[DFT (r2SCAN)] Pb3CdTe4 (space group Imma), -2.4% isotropic strain within the (100) plane: largest Pb–ligand distance in the first coordination shell = 3.275 Å, strain perpendicular to the (100) plane = 0.465 %
[DFT (PBEsol)] CaZrPd2Pb (space group Cmmm), at p = 1 GPa: largest Pb–ligand distance in the first coordination shell = 3.511 Å, volumetric strain = -1.098 %
[DFT (PBE)] Pb2Sn2SeSTe2 (space group Pm), +1% biaxial strain in the (001) plane: largest Pb–ligand distance in the first coordination shell = 3.445 Å, strain perpendicular to the (001) plane = -1.094 %
[DFT (PBEsol)] Pb2SeSO6 (space group Pm), +1% biaxial strain in the (010) plane: largest Pb–ligand distance in the first coordination shell = 2.999 Å, strain perpendicular to the (010) plane = -0.642 %
[DFT (PBEsol)] Pb2ZrTiO6 (space group Amm2), +1.5% isotropic strain within the (001) plane: largest Pb–ligand distance in the first coordination shell = 3.027 Å, strain perpendicular to the (001) plane = -1.889 %
[DFT (r2SCAN)] PbSnSTe (space group Pmm2): largest Pb–ligand distance in the first coordination shell = 3.220 Å
[PBE+D3(BJ)] orthorhombic PbO: largest Pb–ligand distance in the first coordination shell = 2.494 Å
[DFT (PBE)] Pb4Ti2Sb2O13 (space group Imm2), -0.75% isotropic strain within the (100) plane: largest Pb–ligand distance in the first coordination shell = 2.901 Å, strain perpendicular to the (100) plane = 0.514 %
[DFT (PBEsol)] PbSbS2Br (space group C2/m), uniaxially strained by -1% along [100]: largest Pb–ligand distance in the first coordination shell = 2.978 Å, average transverse strain = 0.314 %
[DFT (r2SCAN)] BaPbHfZrO6 (space group Pmmm), -1% uniaxial strain along [010]: largest Pb–ligand distance in the first coordination shell = 2.959 Å, average transverse strain = 0.278 %
[DFT (PBE)] Na2Au2PbGe (space group Cm), +3% isotropic strain within the (001) plane: largest Pb–ligand distance in the first coordination shell = 2.972 Å, strain perpendicular to the (001) plane = -3.108 %
[DFT (PBE)] PbGe9 (space group Imm2), -1.5% uniaxial strain along [100]: largest Pb–ligand distance in the first coordination shell = 2.736 Å, average transverse strain = 0.373 %